Computed values

Formula	Space group	Case	Theory	Remark	Result
Y2C	P-3m1, trigonal	-	AM05	doubtful: it includes the strain energy of another functional's geometry	enthalpy of formation -0.27 eV/atom
Al3BP3As	Pmm2, orthorhombic	biaxial ε_∥ = +0.75%, (001) plane	MACE-MPA-0 (machine-learned potential)	-	cell volume per atom 19.0 Å3/atom